DFT results

According to DFT (PBEsol), the (1 0 0) surface plane of HfPt₇ (#139) (9.9 Å film) has a vacuum work function of 5.2 eV.
At the HSE06 hybrid DFT level, the (1 0 0) surface plane of MgAgCu₂ (#139) (7.7 Å film) (remark: doubtful: the k-mesh, or the interpolation on it, may be too coarse) shows a vacuum work function of 3.9 eV.